- beta-trisilicon tetranitride, platinum-for-silicon substitution (Pt_Si), charge +1, spin 1/2, about Cs symmetry: DD-PBE0 on HSE06 geometries total spin-up minus spin-down population of the N atoms 0.57 electrons, total spin-up minus spin-down population of the Pt atoms 0.39 electrons, total spin-up minus spin-down population of the Si atoms 0.04 electrons
- polar orthorhombic (Pca21) Hf0.5Zr0.5O2 with Ba on 9.38% of the cation sites and compensating vacancies on 4.69% of the O sites, stress-free, one quasi-random Zr15Hf14Ba3O61 cell, single domain, axis 1 the long one and 3 along the polarization as counted from fluorite: r²SCAN+rVV10 (remark: not checked against measurements; a more distorted form of the stress-free polar phase is lower) piezoelectric charge constant d33 -5.5 pm/V, piezoelectric charge constant d31 5.4 pm/V, piezoelectric charge constant d32 -9.9 pm/V, piezoelectric charge constant d15 -2.1 pm/V, piezoelectric charge constant d24 3.7 pm/V, thin-film piezoelectric coefficient d33,f along c, substrate-clamped -6.45 pm/V
- aqueous cleavage of the Si-Cl bond of Si(OSiH3)2(OH)-Cl (a cluster model of SiO2 with leftover Cl) by water, 3 further explicit waters, in pure water, an alternative to the lowest path found, direct path with no adduct: ωB97M-V/SMD//B3LYP-D4 (remark: this method missed its lab check) Gibbs free energy of activation ΔG‡ at 25 °C for the greatest climb from the reactants or any previously reached minimum 45.2 kJ mol⁻¹
- TS for the homogeneous vapor-phase exchange of ligands that converts WF6 and AlCl3 into WClF5 and AlCl2F, singlet path, step 1 of 2: ωB97X-D3(BJ) separation of the aluminum and fluorine atoms between which the reaction forms a bond 1.92 Å, aluminum-fluorine bond order from Mayer analysis for the bond that the reaction forms 0.43
- amorphous InGaZnO4, Zn atom (bonded to 4 O; to 5 O without the defect; 1.90 Å from the defect) at an O vacancy (charge 0; the missing O was bonded to 1 In and 3 Zn; nearest metals Zn at 1.7 Å, Zn at 1.9 Å, In at 2.0 Å, Zn at 2.5 Å and Ga at 3.5 Å): DFT (r2SCAN) (remark: not checked against measurements; a learned potential made the glass; it may ionize in a larger cell; with the core hole its sign may differ) initial-state chemical shift of the Zn 1s binding energy from its mean in the defect-free film 0.31 eV, initial-state contribution to the Zn 1s binding energy shift, referenced to the same atom with no defect present 0.85 eV
- CuAl2 (copper dialuminide) in I4/mcm, chlorine diffusing interstitially: RPBE on rescaled r²SCAN geometries (remark: not checked against measurements) [001] migration barrier ΔE_mig without zero-point vibrational energy (ZPVE) 0.82 eV, ZPE-corrected migration barrier in the [001] direction (ZPE from r2SCAN) 0.80 eV
- CH3C(O)2CHC(CH3)O* dissociation to CH3C(O)2CHC(CH2)O* + H* at the (110) surface of molybdenum: optB88-vdW//rev-vdW-DF2 (remark: the same calculation in rev-vdW-DF2 missed its lab check) activation barrier relative to the adsorbed reactant 0.49 eV
- zincite (zinc monoxide), cobalt-for-zinc substitution (Co_Zn), charge +1, spin 2, about Cs symmetry, nucleus: O with 4 Zn at 1.95 to 1.98 Å, 4.96 Å from the atom with the most spin, mean of 3 alike: hybrid DFT (HSE06) ¹⁷O principal hyperfine coupling constant (smallest in magnitude) -0.11 MHz, oxygen-17 hyperfine interaction tensor eigenvalue with the middle absolute value -0.12 MHz, largest-magnitude principal value of the ¹⁷O hyperfine tensor -0.86 MHz, A_iso^core(¹⁷O) 0.14 MHz
- hydrogen-terminated Si(111) surface with one H atom bonded to each topmost Si, reaction Si-H* + SiH2(NEt2)2 → Si-SiH2(NEt2)* + HNEt2 (ligand exchange on a hydrogen-ended surface), 1.15 nm² cell: HSE06-D3(BJ)//r²SCAN+rVV10 (remark: not checked against measurements) adsorption energy E_ads of the reactant (negative = exothermic) -0.72 eV, final-state energy with the by-product desorbed, referenced to the isolated reactants -0.03 eV, reaction energy from separated reactants to separated products at the most favorable site found -0.08 eV, ΔE (separated reactants → adsorbed products, before desorption) -0.44 eV, desorption energy E_des of the gaseous product 0.42 eV
- reaction intermediate on the gas-phase addition pathway from WO2Cl2 and NH3 to W(NH2O)(OH)Cl2, singlet, whose only reacting bonds are the old H-N and the new N-O: ωB97X-D3(BJ) entropy relative to the separated reactants at 298 K and 1 bar -134.8 J/(mol K), Hirshfeld partial charge summed over the first reactant's atoms -0.60 e
- Si36F8O68 model of FSG (SiOF) containing 7 atom % F, one NH3 molecule, at one cell's bottleneck, centred 2.26 Å from the nearest atom of the undisturbed glass, closest contact H to O 2.19 Å: r²SCAN+rVV10 (remark: not checked against measurements; the glass is a bond-switching model; a lower path may be missing) overall permeation barrier along the optimal minimum-energy path (MEP) through the glass, referenced to the isolated gas species 0.19 eV, diffusion barrier (highest point on the lowest-barrier path through the glass, relative to the lowest-energy site) 0.73 eV, ZPE-corrected minus uncorrected permeation barrier 0.12 eV
- HfS2 bilayer with antiparallel layers shifting laterally from AbC AcB to AbC BaC stacking order, under a vertical pressure of 8 GPa, sites lettered from the bottom, anions in capitals: r²SCAN+rVV10 (remark: not checked against measurements) FK-model line energy of a shear stacking boundary 1.459 eV/nm, energy per unit length of a tensile strain soliton (FK model) 2.274 eV/nm, width of a tensile stacking boundary according to the Frenkel-Kontorova model 3.61 nm